Crystal & System & Functional & Remark & Result \\
\hline
reaction Ta(NH2)(g) + e⁻ → Ta(g) + NH2⁺(g) + 2e⁻ & - & B2GP-PLYP-D3(BJ)//ωB97X-D3(BJ) & not checked against measurements; spin-contaminated; an atom's spin-orbit lowering may be too small & reaction threshold energy from thermochemistry at 0 K 14.98 eV \\
the gas-phase ligand exchange Ir(hfac)(CO)2 + AlH3 → IrH(CO)2 + AlH2(hfac) & hfac: hexafluoroacetylacetonate & transition-state theory with Eckart tunneling on ωB97M-V//ωB97X-D3(BJ) & not checked against measurements; overstated, as the saddle lies below the reactants; the pair may be trapped as a complex & log10 of the per-collision reaction probability at 100 °C in the high-pressure limit -1.0; log10 of the per-collision reaction probability at 200 °C in the high-pressure limit -1.7; log10 of the per-collision reaction probability at 300 °C in the high-pressure limit -2.1; log10 of the per-collision reaction probability at 400 °C in the high-pressure limit -2.4 \\
amorphous-phase In2O3 & O atom (neighbours In at 2.13 Å (which has 5 O), In at 2.15 Å (6 O), In at 2.51 Å (6 O), In at 2.54 Å (6 O); 1.97 Å from the defect) at an O vacancy (charge +2; the missing O was bonded to 4 In; nearest metals In at 2.0 Å, In at 2.4 Å, In at 2.5 Å, In at 2.7 Å and In at 3.2 Å) & LAK with a full core hole on r2SCAN geometries & such values missed their lab check; a learned potential made the glass; includes a lasting rearrangement of the glass & oxygen K-edge absorption threshold shift ΔE relative to the same atom in the absence of the defect -0.04 eV; O K-edge XAS centroid shift vs. the same atom in the defect-free structure -0.54 eV \\
ZnO (wurtzite), Na content 16.7% and Al content 16.7% of cation sites & 0 GPa, Zn32Na8Al8O48 quasirandom supercell, single configuration & r2SCAN+rVV10 & - & mean Bader charge on Zn atoms 1.28 e; mean Bader charge on Na atoms 0.85 e; mean Bader charge on Al atoms 2.56 e; mean Bader charge on O atoms -1.42 e \\